Simulation summary

formula; case; theory; remark; weakening of adsorption relative to the clean surface (positive if weaker) [eV]
Ru(dmbd)(CO)3 adsorbed on Ru(10-15) precovered with 5.9 NH per nm²; 1.69 nm² cell, dmbd: 2,3-dimethylbutadiene; optB88-vdW//rev-vdW-DF2; "the same calculation in rev-vdW-DF2 missed its lab check on clean surfaces; the layer rearranges into a higher form than its reference, and a lower one may exist; an adsorbed state may be short-lived; it may split as it lands; the search may have missed a lower arrangement of the layer"; 1.62
CH2 adsorbed on Rh(111) precovered with 1.9 (MeCp) per nm²; 1.57 nm² cell; RPBE//rev-vdW-DF2; "the same calculation in rev-vdW-DF2 missed its lab check on clean surfaces; the clean surface's cell may differ in width"; 0.07
HCOOH adsorbed on the Mo(110) surface with 2.3 preadsorbed acetylacetonate ligands per nm²; 1.75 nm² cell, acac: acetylacetonate; optB88-vdW//rev-vdW-DF2; "the same calculation in rev-vdW-DF2 missed its lab check on clean surfaces; the layer has a lower arrangement that the search missed; the clean surface's cell may differ in width"; 0.49